compound & space group & experiment & functional & result \\
\hline
chalcopyrite copper aluminium disulphide & I-42d & density 3.47 g/cm³ (chalcopyrite) & DFT (r2SCAN) & density 3.50 g/cm³; energy above competing phases -62 meV/atom; cohesive energy 4.32 eV/atom \\
chromium tantalum oxide CrTa2O7 & I-4m2 & - & DFT (r2SCAN) & volume 12.8 Å³ per atom \\
zinc palladium vanadium oxide ZnPdV2O6 & P2/m & - & r2SCAN+U & energy of formation -1.76 eV per atom \\
Nb5Co3 & Cmmm & - & DFT (r2SCAN) & energy of formation -0.04 eV per atom \\
FeSb3O6 & P63/mmc & - & r2SCAN+U+rVV10 & density 5.43 g/cm³; energy above competing phases 319 meV/atom \\
bismuth palladium hafnium oxide Bi2PdHfO6 & P21/c & - & DFT (r2SCAN) & energy of formation -1.86 eV per atom \\
bismuth nickel oxide Bi2NiO5 & P-1 & - & r2SCAN+U+rVV10 & energy of formation -1.17 eV per atom \\
Li2MgTi3Sb2Te3 & R3m & - & r2SCAN+DMFT at 600 K with a fixed double counting & magnetic ions' share of the states at the poorer edge of the gap by DMFT, taken as 0 if there is no gap or a wide band sets it 0.00 % \\
CrAgIn8 & Pm-3m & - & DFT (r2SCAN) & net moment 0.00 μB per atom \\
Zr2O4(CO2) & P-1 & - & r2SCAN+rVV10 & energy of formation -2.95 eV per atom \\
RuSbO4 & I41md & - & DFT (r2SCAN) & volume 11.3 Å³ per atom \\
lithium nickel aluminum oxide LiNiAl2O4 & C2/m & - & r2SCAN+U & volume 8.9 Å³ per atom \\